First-principles data

* PH3 on clean Ta(110), coverage 0.81 per nm², reacted: split into P (on Ta) and 3 × H (on Ta), 3 P-H bonds opened: r2SCAN+rVV10 non-local van der Waals contribution to the adsorption energy -0.26 eV
* HfN (Fm-3m), Ag migration by the vacancy mechanism, on N's site, paired with a vacancy of N: HSE06 on r2SCAN geometries (remark: not checked against measurements; a hybrid on so coarse a k-mesh is unreliable in a metal; activation energies built on it missed their lab check) barrier to long-range 3D migration 3.24 eV
* amorphous multicomponent oxide with In, Ga and Zn cations in a mole ratio of 5:1:6, In atom (bonded to 5 O at 2.05 to 2.22 Å), defect-free quenched configuration #2: r²SCAN (remark: such values missed their lab check, which had only other elements; a learned potential made the glass) nuclear quadrupole interaction constant C_Q(¹¹⁵In) 126 MHz, asymmetry parameter η of the electric field gradient tensor 0.76
* first transition state in the aqueous cleavage of the Hf-O bond of HfF3-OSi(OH)3 (a cluster model of a silicate of Hf) by H2O2 (keeping its O-O bond), 3 further explicit waters, etchant at 1 mol/L, a path on which the metal first binds the new group; at this point: Hf-O forms: ωB97M-V/SMD//B3LYP-D4 Hf(central)–O(leaving) Wiberg index 0.65, IAO partial charge of the central Hf 1.85 e, IAO charge q(O) of the leaving atom -0.99 e, Wiberg bond order of the Hf–O bond being formed 0.12
* solid Hf(C8H8F3)2Cl2 (C8H8F3 has SMILES FC(F)(F)CC[c-]1cccc1), molecular crystal, space group C2/c, 2 formula units per primitive cell, hypothetical packing copied from the Zr analogue: rev-vdW-DF2 (remark: this method missed its lab check on differences between like compounds; this functional's sublimation energies depend on the pseudopotentials) static energy of sublimation ΔE_sub, phonons and molecular vibrations excluded 159.4 kJ mol⁻¹, heat of sublimation at 298 K (approximated as static energy − 2RT) 154.4 kJ mol⁻¹, negative of the intermolecular lattice energy 167.0 kJ mol⁻¹, negative of the monomer deformation energy in the crystal (−E_def) -7.6 kJ mol⁻¹
* a-InGaZnO4 (cooling rate 270 K/ps), O atom (bonded to 3 In and 1 Zn at 2.10 to 2.28 Å), defect-free quenched configuration #2: r²SCAN (remark: such values missed their lab check; a learned potential made the glass) C_Q(¹⁷O) -3.35 MHz, asymmetry parameter η of the electric field gradient tensor 0.30
* Si(001)(2×1)-H, band of the symmetric B-H stretch of BH2 bonded to Ge and Si (one mode per cell) at the reacting site after the step BH3(g) + H* → BH2* + H2(g) (at a surface Ge atom next to Si), cell area 2.4 nm²: r2SCAN+rVV10 (remark: the product may have lower forms) harmonic frequency 2542 cm⁻¹, band position with Morse anharmonic correction 2439 cm⁻¹, harmonic vibrational frequency upon H-to-D isotopic substitution 1838 cm⁻¹
* In2O3 in the amorphous state, O atom (neighbours In at 2.12 Å (which has 4 O), In at 2.14 Å (5 O), In at 2.17 Å (6 O)), defect-free quenched configuration #3: r²SCAN (remark: not checked against measurements; a learned potential made the glass) initial-state O 1s core-level shift (CLS) from the mean O binding energy in the defect-free film -0.21 eV